Calculated properties

| Compound | Case | Theory | Remark | Result |
|---|---|---|---|---|
| gaseous W(OH) | name: hydroxotungsten | ωB97M-V//ωB97X-D3(BJ) | a ground state's spin is unsure | E(sextet) − E(quartet) 0.09 eV |
| a-In–Ga–Zn–O with cation ratio In:Ga:Zn = 2:1:2 | H atom (neighbours Zn at 1.79 Å (which has 3 O), In at 1.96 Å (4 O), In at 2.42 Å (5 O); nearest O at 2.84 and 2.85 Å) at an O vacancy holding two H (charge +1; as two H on metals; the missing O was bonded to 3 In and 1 Zn; nearest metals In at 2.0 Å, Zn at 2.1 Å, In at 2.3 Å, In at 2.5 Å and Zn at 3.6 Å) | HSE06 on r2SCAN geometries | a learned potential made the glass; the structure isn't a minimum in HSE06; this form is never the stable one in HSE06 | one-third of the trace of the ¹H hyperfine tensor 85.1 MHz; principal ¹H hyperfine coupling constant of least magnitude 82.4 MHz; A_mid(¹H) (hyperfine principal value of intermediate magnitude) 82.9 MHz; largest-magnitude principal value of the ¹H hyperfine tensor 89.9 MHz |